DFT results

| compound | symmetry | case | functional | calculated widest band gap in the vicinity of the Fermi level [eV] | total spin moment per cell [μ_B] | largest single-site spin moment (m_max) [μ_B] |
|---|---|---|---|---|---|---|
| In4As3P | P-43m | neutral P vacancy, 32-atom cell | HSE06 | 0.867 | 1 | 0.024 |